Computed values

the tetragonal PdV (0 0 1) surface in P4/nmm (11.9 Å thin film) was studied in DFT-LDA (remark: doubtful), where its density of states within about 0.2 eV of the Fermi level equals 1.275 states/eV per atom.
Within r2SCAN+SOC, the tetragonal ordered Hf0.5Ti1.5P (1 0 0) surface in I4mm (5.4 Å thin film) is found to have a density of states within about 0.2 eV of the Fermi level of 1.286 states/eV per atom.
rhombohedral CuRh3 in R-3m was studied in GGA-PBEsol, where its density of states within about 0.2 eV of the Fermi level equals 1.123 states/eV per atom and its mean Fermi velocity equals 4.363 10⁵ m/s.
A slab model of the (001) surface of AuNi (~14 Å thick, outermost Au replaced by Pd) was studied in GGA-PBEsol, where its density of states within about 0.2 eV of the Fermi level equals 1.077 states/eV per atom, its spin polarisation near the Fermi level equals -59.47 % and its largest spin moment on one atom equals 0.759 μB.
Within GGA-PBEsol, hexagonal AlZnV4C2 in P-6m2 is found to have a density of states within about 0.2 eV of the Fermi level of 0.565 states/eV per atom, a shear modulus (Hill average) of 123.1 GPa, a Young's modulus (Hill average) of 300.2 GPa, an elastic constant C11 of 355.7 GPa, an elastic constant C12 of 80.71 GPa and an elastic constant C13 of 107.7 GPa.
Within HSE06 hybrid DFT, tetragonal NiRuY2 in P4/mmm (remark: doubtful) is found to have a density of states within about 0.2 eV of the Fermi level of 0.344 states/eV per atom and a mean Fermi velocity of 4.584 10⁵ m/s.
Ta8Rh in I4/mmm was studied in HSE06 hybrid DFT, where its density of states within about 0.2 eV of the Fermi level equals 0.706 states/eV per atom.
the monoclinic Ag2Mn2AsS6 (1 1 0) surface in C2/m (10.1 Å thin film) was studied in HSE06 hybrid DFT (remark: not the ground state), where its density of states within about 0.2 eV of the Fermi level equals 0.144 states/eV per atom, its spin polarisation near the Fermi level equals 99.99 % and its largest spin moment on one atom equals 3.862 μB.
Within TM, the tetragonal SnGa2In (1 0 0) surface in P4/nmm (9.8 Å thin film) is found to have a density of states within about 0.2 eV of the Fermi level of 0.492 states/eV per atom.
Within GGA-PBEsol, the rhombohedral GaPd2La (11-20) surface in R-3m (6.6 Å thin film) is found to have a density of states within about 0.2 eV of the Fermi level of 0.596 states/eV per atom.
Within HSE06 hybrid DFT, the CuAl2-type NiTa2 (1 0 0) surface (9.2 Å thin film) is found to have a density of states within about 0.2 eV of the Fermi level of 0.735 states/eV per atom.
A slab model of the (010) surface of In3Rh2Ir (~13 Å slab cut parallel to the {110} planes of the cubic parent structure) was studied in LDA (VWN), where its density of states within about 0.2 eV of the Fermi level equals 0.529 states/eV per atom.